Computed values

formula & symmetry & system & method & remark & result & experiment \\
\hline
triclinic InGa$_{6}$AlP$_{8}$ & P1, triclinic & neutral vacancy on the P sublattice (site 4 of 8), 32-atom cell, from the pure elements & r²SCAN+D3(BJ)-ATM & - & ΔE$_{f}$ 2.66 eV & - \\
hexagonal LaHfGe$_{3}$(11$\bar{2}$0) surface & P6$_{3}$/mmc, hexagonal & 12.8 Å film & HSE06 & - & work function 4.15 eV & - \\
tetragonal SrAu$_{2}$Ag$_{2}$ & I4/mmm, tetragonal & In on the Ag site, 1 in 10 & HISS & - & electronic DOS in a window of about ±0.4 eV centered on the Fermi energy 0.318 states/eV per atom & - \\
tetragonal SrHfO3 & I4/mcm & Ta substituting for Sr, 1 in 8 & HSE06 & - & calculated largest E$_{g}$ near the Fermi energy 3.597 eV; calculated highest occupied to lowest unoccupied eigenvalue gap 1.658 eV; total spin magnetic moment of the cell 3 Bohr magnetons; maximum local spin moment 1.891 Bohr magnetons & undoped SrHfO3 (cubic perovskite, Pm-3m): band gap 6.1 eV \\
monoclinic Sr$_{6}$GeN$_{2}$(010) surface & C2/m, monoclinic & 10.5 Å film & HSE12s & - & calculated bandgap energy 0.00 eV & - \\
Ba2MgIrO6 & Fm-3m & Sr substituting for Mg, 1 in 4 & r2SCAN & not the ground state & electronic DOS in a window of about ±0.4 eV centered on the Fermi energy 0.332 states/eV per atom; spin polarisation near the Fermi level 32.82 %; maximum local spin moment 1.480 Bohr magnetons & - \\
tetragonal ScPt$_{2}$Si$_{2}$(100) surface & P4/nmm, tetragonal & 5.8 Å film & HSE06 & doubtful: it includes the strain energy of another functional's geometry & γ$_{surf}$ 1.69 J/m² & - \\
rhombohedral TaNb$_{4}$VN$_{6}$ & R3, rhombohedral & neutral vacancy on the Ta sublattice, 48-atom cell, from the pure elements & HSE06 & doubtful: it includes the strain energy of another functional's geometry & ΔE$_{f}$ 3.32 eV & - \\